Computed values

Q: What does r2SCAN meta-GGA give for an isolated sheet of MnAs₂F₁₂ (space group P1̄, no. 2) (1L nanosheet)?
A: The largest atomic spin magnetic moment is 4.447 μ_B.

Task: estimate the DFT (PBEsol) result for IrIn₅ (space group I4/mcm, no. 140).
Answer: formation energy per atom -0.11 eV per atom

Q: What does r2SCAN meta-GGA give for a neutral nickel antisite on the germanium site (NiGe) (site 1 of 3) in Pd₂Ni₁₂Ge₇ (space group P6̄, no. 174) (42-atom cell, μ_i = μ_i(pure element))?
A: The E_f is 2.01 eV.

Q: What does r²SCAN+D3(BJ) give for a neutral niobium-site vacancy (VNb) (site 2 of 3) in TaNb₃O₁₀ (space group P1, no. 1) (28-atom cell, μ_i = μ_i(pure element)) (remark: doubtful: it includes the strain energy of another functional's geometry)?
A: The E_f is 13.69 eV.